Compound	Space group	Case	Functional	Remark	Result
α-cristobalite SiO2(101) with 4.9 single silanols per nm²	-	etch step (*CH2)Si(CH3)3 + HCl(g) → *CH3 + SiCl(CH3)3(g) (HCl breaking the last Si-C back bond), 1.63 nm² cell	r²SCAN+rVV10	-	change in the cell's outward dipole (after the step, with any gaseous product gone, from the surface before the step) 0.00 e Å
rock salt AlN with Ga on 4.17% of the cation sites and Y on 4.17% of the cation sites	-	stress-free, one quasi-random Al44Ga2Y2N48 cell	PBEsol	the same calculation in r2SCAN+rVV10 missed its lab check	energy relative to the wurtzite phase 259.8 meV per formula unit
gaseous GeMeCl3	-	name: trichloro(methyl)germane	binary-encounter-Bethe (BEB) theory on G0W0 levels//ωB97X-D3(BJ)	not checked against measurements	electron-impact ionization rate coefficient (Maxwellian electrons, kT = 2 eV) 2.5e-16 m³/s; electron-impact ionization rate coefficient (Maxwellian electrons, kT = 3 eV) 2.6e-15 m³/s; electron-impact ionization rate coefficient (Maxwellian electrons, kT = 5 eV) 2e-14 m³/s; electron-impact ionization rate coefficient (Maxwellian electrons, kT = 10 eV) 1.1e-13 m³/s
AlN, layered hexagonal, buckling suppressed by constraint, cation-site dopants Ca (25%) and Sn (25%)	-	zero stress, one Al24Ca12Sn12N48 special quasirandom structure (SQS)	r²SCAN+rVV10	-	effective coordination number of Al 4.1; mean bond length of Al 1.971 Å; effective coordination number of Ca 4.7; mean bond length of Ca 2.305 Å; effective coordination number of Sn 4.4; mean bond length of Sn 2.112 Å
zinc-blende ZnS	F-43m	Ag on Zn's site	r²SCAN	-	Bader charge of the Ag atom (defect charge -1) 0.38 e
aqueous [In(C4H4O6)(OH)(H2O)4]	-	octahedral, singlet, ligand bound by 1 carboxyl O, protonated at alcohol O ×2; ligand, in any protonation state: L-tartrate	ωB97M-V/SMD//B3LYP-D4 with no outer waters	-	intrinsic atomic orbital charge on In 1.61 e; intrinsic atomic orbital charge on the L-tartrate ligand -1.45 e; intrinsic atomic orbital charge on the hydroxide ligand -0.61 e; mean intrinsic atomic orbital charge per water ligand 0.11 e; intrinsic atomic orbital charge on the most positive H 0.438 e
single C adatom on one-layer MoSe2	-	-	r²SCAN+rVV10	the adatom is metastable, as it's lower once it enters or rearranges the surface	distance to the nearest Mo atom (at its lowest site) 2.07 Å; height above the clean surface's outermost atom (at its lowest site) -1.66 Å; Bader charge (at its lowest site) -0.75 e; magnitude of its Hirshfeld spin moment (at its lowest site) 0.00 μB
initially bare Al(110), then modified (added Cl: 4.4 per nm²)	-	recoil ejection of Cl from the surface, kick along the outward normal to the Cl atom, which has 1 Cl-Al bond to the surface and is outermost, 0.90 nm² cell at 0 K, one trajectory after a recoil of 4.973 eV	r²SCAN molecular dynamics	-	force pulling the Cl back (at 10.17 fs) 2.20 eV/Å; force pulling the Cl back (at 22.26 fs) 1.90 eV/Å; force pulling the Cl back (at 36.47 fs) 1.43 eV/Å; force pulling the Cl back (at 50.37 fs) 1.10 eV/Å; force pulling the Cl back (at 70.02 fs) 0.76 eV/Å; force pulling the Cl back (at 92.87 fs) 0.42 eV/Å
Si–Si backbond rupture by HF in an aqueous medium at a Si(100) site modeled as SiH2-Si on an edge of a Si10 cage with H termination	-	associative pathway, 3 additional explicit waters, etchant concentration 1 mol/L	ωB97M-V/SMD//B3LYP-D4	this method missed its lab check	Gibbs energy of the reactant complex relative to the separated reactants (25 °C) 26.7 kJ/mol; Gibbs energy of the first intermediate relative to the separated reactants (adduct, 25 °C) 77.5 kJ/mol; Gibbs energy of the second intermediate relative to the separated reactants (with the bond broken and a new group on the center, 25 °C) 92.6 kJ/mol; Gibbs energy of the product complex relative to the separated reactants (25 °C) -29.7 kJ/mol
reaction RuO4* → RuO3* + O* on Ru/Si-terminated CsCl-type RuSi(110) precovered with 12.3 O per nm²	-	slab area 0.97 × 10⁻¹⁴ cm² per cell	harmonic transition-state theory on RPBE//rev-vdW-DF2	the layer has a lower arrangement that the search missed; the barrier may be too high, as the path starts above the reactants' lowest state; the surface itself rearranges; the layer rearranges into a higher form than its reference, and a lower one may exist; the search may have missed a lower arrangement of the layer; may include a further rebuilding of the surface; any barrier to entering the layer is left out; an earlier saddle may be higher; may be too fast, as any rise to the separated fragments isn't counted	log10 of the reaction probability per collision from the gas (300 °C, if the layer doesn't block it) 0.0
amorphous Al2O3 with a surface OH density of 7.2 nm⁻²	-	surface O atom (bonded to Al, and to Ta of the adsorbate; accepting an H bond from O; 0.3 Å below the adsorbate-free surface's top heavy atom) beside reacted Ta(NtBu)(NEt2)3 (turned into C16H41N4Ta (with H2 from the slab, on O)), adsorbed at an areal density of 0.45/nm²	HSE06 ΔSCF on r²SCAN+rVV10 geometries	its lab check passed, but had no case like this; one small patch, and a learned potential made the glass; the surface is metastable, as it has a lower form; other products may be lower	core-level O 1s binding energy (from the vacuum level of the adsorbate-free surface, calibrated to one measured line) 534.84 eV; core-level O 1s binding-energy shift (relative to the substrate's own line) -1.15 eV
adsorbate-free Ir(111)	-	band of the Ir-H stretch of IrH bonded to 9 Ir (2 modes per cell) at the reacting site after the step H2 → H* + H* (H2 dissociates at a bond to H), computational cell 1.0 nm² in area	rev-vdW-DF2	such values missed their lab check in r2SCAN+rVV10; the product may have lower forms	harmonic wavenumber (intensity-weighted mean) 2135 cm-1